Computed values

* VMo8 [I4/mmm], (100) surface, 9.3 Å film: DFT-HSE06 computed energy gap 0.00 eV
* Ca2Nb2O7 [Fd-3m], Cr substituting for Nb, 1 in 8: DFT-PBEsol substitutional energy 4.17 eV
* AgRuSc4 [P4/mmm], neutral Sc vacancy defect (next to 4 Ag and 9 Sc), simulation box of 24 atoms: HISS average DOS within approximately ±0.4 eV of the Fermi level 0.542 states/eV per atom
* Al3Ni2Pd [P4/mmm], (101) slab, film 8.3 angstroms in thickness: DFT-HSE06 average DOS within approximately ±0.2 eV of the Fermi level 0.438 states/eV per atom
* SnRh2 [Pnma], (001) slab, film 12.0 angstroms in thickness: DFT-HSE06 (remark: doubtful: it includes the strain energy of another functional's geometry) E_surf 1.74 J/m2
* Ti2ZrO6 [C2], neutral O vacancy defect (site 2 of 3), 36-atom cell, chemical potentials of the pure elements: DFT-PBEsol defect formation energy 6.00 eV
* Au4V [Fmmm], neutral interstitial H atom, V-rich limit, 30-atom supercell: DFT (LDA) (remark: doubtful: it includes the strain energy of another functional's geometry) defect formation energy 0.24 eV
* Cd5S4Se [Cm], neutral Cd vacancy (site 5 of 5), 30-atom cell: DFT-r2SCAN average displacement of first-nearest-neighbor atoms away from the defect site -0.209 Å, maximum host-atom displacement Δr_max 0.242 Å
* Cu2PuSi2 [I4/mmm]: DFT-r2SCAN (remark: not the ground state) average DOS within approximately ±0.2 eV of the Fermi level 0.456 states/eV per atom, electron spin polarization in an energy window around EF 46.09 %, largest local spin magnetic moment μ_spin 4.801 μ_B
* PtYbGe [Pnma], (001) slab, film 3.7 angstroms in thickness: DFT-r2SCAN avg. NN distance rNN 2.667 Å, vertical distance between the film's topmost and bottommost nuclei 2.434 Å, shortest interatomic distance 2.501 Å
* Bi2SnAu2 [P21/m]: MACE-MPA-0 (machine-learned potential) lowest zone-center optical phonon frequency (negative if imaginary) 18.49 cm-1
* MnCl2Br2 [P-1], neutral Mn vacancy defect, simulation box of 30 atoms: rVV10 computed maximum gap around the Fermi energy 0.656 eV, computed ε(lowest unoccupied) − ε(highest occupied) 0.656 eV
* Al4GeSiO10 [Amm2], neutral O vacancy defect (site 1 of 6), simulation box of 48 atoms: DFT-HSE06 computed maximum gap around the Fermi energy 4.038 eV, computed ε(lowest unoccupied) − ε(highest occupied) 4.038 eV
* Ti2SiAsTe2 [P-4m2], freestanding sheet, 1 monolayer: DFT (LDA) cleaving energy 0.30 J/m2
* YSc2In3N6 [P4/mmm], La substituting for Y, 1 in 4: DFT (LDA) (remark: doubtful: it includes the strain energy of another functional's geometry) substitutional energy 2.39 eV
* Sn2ZrHfS8 [I-4m2], (100) slab, film 12.5 angstroms in thickness: DFT-HSE06 E_surf 0.27 J/m2
* GaYI4 [C2/m], neutral I vacancy defect (next to 2 Ga and 1 Y), simulation box of 36 atoms: DFT (LDA) computed maximum gap around the Fermi energy 1.275 eV, computed ε(lowest unoccupied) − ε(highest occupied) 0.000 eV
* SnPdBa [P213], (001) slab, film 10.6 angstroms in thickness: HISS average DOS within approximately ±0.2 eV of the Fermi level 0.405 states/eV per atom
* BiY3O4Se2 [Amm2]: r2SCAN+rVV10 electron effective mass 0.91 m₀
* delafossite silver aluminum oxide [R-3m], substitutional H on the O site, 1 of 14 replaced: SevenNet-0 (machine-learned potential) substitutional energy 3.14 eV
* Sr5Al5Sn [P-6m2], neutral B interstitial, 44-atom cell, from the pure elements: r2SCAN+SOC defect formation energy 1.77 eV
* Al4Ru5CoWTi [Pmm2]: DFT-PBEsol V/N 13.4 Å³/atom
* InPd [Pm-3m], substitutional Al on the Pd site, 1 of 16 replaced: PET-OMat-S (machine-learned potential) substitutional energy 1.50 eV
* RhEuSi3 [I4mm], (100) slab, film 8.3 angstroms in thickness: DFT-PBEsol vacuum work function 4.06 eV